Simulation summary

| crystal | symmetry | system | functional | result |
|---|---|---|---|---|
| Nb1 Pd2 V1 | P4/mmm | - | MACE-MPA-0 (machine-learned potential) | atomic volume 15.4 Å3/atom |
| Mg5 O6 Zn1 | P4/mmm | (001) biaxial strain, ε = +1% | GGA-PBEsol | elastic strain energy 1.639 meV/atom; mean in-plane stress σ_∥ (positive = tensile) 2.996 GPa |
| Be1 S2 Zn1 | R3m | (0001) biaxial strain, ε = +1.6% | DD-RSH-CAM | calculated VBM–CBM gap 4.57 eV |
| B2 Hf1 Re1 | Amm2 | - | PET-OMAD-S (machine-learned potential) | G_VRH 120.6 GPa; Young's modulus (Voigt–Reuss–Hill average) 309.2 GPa; Hill-averaged Poisson ratio 0.282; longitudinal wave velocity of the polycrystalline aggregate 5.218 km s⁻¹; isotropic aggregate V_S 2.877 km s⁻¹; θ_D from the mean sound velocity 429.1 K |
| Al3 As1 P2 | P4̄m2 | P = 3 GPa | r²SCAN | lowest optical phonon frequency at Γ (imaginary shown as negative) 81.38 cm^-1; κ_l,avg (300 K) 49.78 W/(m·K); κ_ph(300 K) perpendicular to the c axis 58.60 W/(m·K); c-axis phonon thermal conductivity κ_ph at room temperature 32.14 W/(m·K); average lattice thermal conductivity of the isotopically pure crystal at room temperature 49.78 W/(m·K) |
| Ge1 N1 Na1 | P6₃mc | - | WC | ΔE_f -0.32 eV atom⁻¹ |
| ScRhZnAu | Pmmm | - | r²SCAN+SOC | atomic volume 15.9 Å3/atom |
| ordered Cd₀.₂₅Hg₀.₇₅Se₀.₅S₀.₂₅Te₀.₂₅ | Cm | - | vdW-DF3-opt1 | atomic volume 29.7 Å3/atom |
| ordered Cd₀.₂₅Zn₀.₇₅S₀.₇₅Se₀.₂₅ | Pmm2 | - | HLE17 | electron effective mass 0.21 m_e |
| Al3 B1 N4 | P4̄3m | (110) biaxial strain, ε = -0.5% | GGA-PBEsol | atomic volume 9.2 Å3/atom |
| Ti3C2 | P-3m1 | on the lattice of Zr3C2 | r²SCAN | nearest-neighbor distance averaged over all atoms 2.190 angstrom; average Ti-site bond length (first coordination sphere) 2.251 angstrom |
| Ag1 Au1 Cs6 O2 | P6̄m2 | - | r²SCAN | calculated direct gap E_g,dir 1.744 eV |
| K2ZnGeO4 | I-4 | - | GGA-PBEsol | static k value 9.8 |
| La1 Mo2 N6 Y1 | Amm2 | - | GGA-PBEsol | lowest optical phonon frequency at Γ (imaginary shown as negative) 83.98 cm^-1 |
| In1 Pt2 Sc1 | P4/mmm | - | PET-OMAD-S (machine-learned potential) | ΔE_f -0.88 eV atom⁻¹ |
| Pd1 V5 | Cmmm | - | HSE | θ_D from the mean sound velocity 450.4 K |